- AgCd3Pd(PO4)3 (C2/c), (010) surface, slab: large: the study of adsorption in HSE06 (starting from r²SCAN+rVV10's structures) adsorption energy of CO by HSE06 -0.30 eV
- La<sub>3</sub>Bi<sub>2</sub>Se (P-3m1): r²SCAN+rVV10 bulk modulus 59 GPa
- LiMg<sub>14</sub>Ni<sub>4</sub>TcO<sub>20</sub> (P2<sub>1</sub>/m): r²SCAN+U shear modulus 122 GPa, Young's modulus 296 GPa
- ZnBeSe<sub>2</sub> (Pmc2<sub>1</sub>): r²SCAN density 4.86 g/cm³, energy above competing phases 23 meV/atom, cohesive energy 3.45 eV/atom
- orthorhombic SiS2 (Ibam): r²SCAN+rVV10 shear modulus 8 GPa, Young's modulus 21 GPa
- K2SnCl4 (Cc): G0W0 from r²SCAN, before the exciton computed band gap by G0W0, before the exciton 6.25 eV
- SnNb<sub>6</sub>S<sub>14</sub> (R3): r²SCAN+rVV10 volume 20.1 Å³ per atom
- Ba2InBi2F (P212121), (201) surface: r²SCAN+rVV10 surface energy 0.63 J/m²